DFT results

substitutional Si on the Hf site with a paired O vacancy at the 180° domain boundary on the (100) plane in polar Pca2₁ Hf₀.₅Zr₀.₅O₂, with the tetragonal pattern reversed and the polar layers in register, cations ordered in planes that alternate along c, charge 0, defect at (0, 0, 0) and (0.25, -0.25, 0.25) of the non-polar parent's cell, 3-fold O site, one defect per 51 Å² of wall
functional: r²SCAN on r²SCAN+rVV10 geometries
remark: not checked against measurements; the defect partly reverses its neighbours
absolute value of the defect energy difference between the two domains: 0.032 eV

substitutional silicon at the Hf site in the 180° polarization domain wall lying on (010) in Pca2_1 HfO₂, with the tetragonal pattern kept and the polar layers in register, at +1% biaxial strain across the polar axis, charge 0, defect at (0, 0, 0) of the non-polar parent's cell, one defect per 53 Å² of wall
functional: PBEsol on r²SCAN+rVV10 geometries
remark: not checked against measurements
absolute value of the defect energy difference between the two domains: 0.000 eV

substitutional lanthanum at the Hf site in the 180° polarization domain wall lying on (010) in Pca2_1 HfO₂, with the tetragonal pattern kept and the polar layers in register, at -2% biaxial strain across the polar axis, charge -1, defect at (0, 0, 0) of the non-polar parent's cell, one defect per 52 Å² of wall
functional: LDA on r²SCAN+rVV10 geometries
remark: not checked against measurements; uncorrected for its images' field, which can attract the wall
absolute value of the defect energy difference between the two domains: 0.001 eV

substitutional gadolinium at the Zr site in the 180° polarization domain wall lying on (100) in Pca2_1 ZrO₂, with the tetragonal pattern kept and the polar layers in register, charge -1, defect at (0, 0, 0) of the non-polar parent's cell, one defect per 51 Å² of wall
functional: LDA on r²SCAN+rVV10 geometries
remark: not checked against measurements; uncorrected for its images' field, which can attract the wall
absolute value of the defect energy difference between the two domains: 0.004 eV